DFT results

B1WC run on Sr2ZnPBi (P-1) (remark: doubtful: the step to a band edge, which was taken from another method's bands, may not hold here) finished: computed largest energy gap near the Fermi level = 0.792 eV, computed gap between the highest occupied and lowest unoccupied levels = 0.792 eV
r2SCAN run on Al2B4PAs5 (Cm), Si substituting for As (site 3 of 5), 1 in 15 finished: computed largest energy gap near the Fermi level = 0.581 eV, computed gap between the highest occupied and lowest unoccupied levels = 0.000 eV